DFT results

am-InGaZnO4, In atom (bonded to 5 O; 3.89 Å from the defect) at an O vacancy (charge +2; the missing O was bonded to 2 In and 1 Ga; nearest metals Ga at 2.1 Å, In at 2.5 Å, In at 2.5 Å, Ga at 2.6 Å and Ga at 3.3 Å); DFT (r2SCAN) (remark: such values missed their lab check, which had only other elements; a learned potential made the glass); C_Q (e²qQ/h) of ¹¹⁵In: -80 MHz; quadrupole asymmetry parameter η: 0.89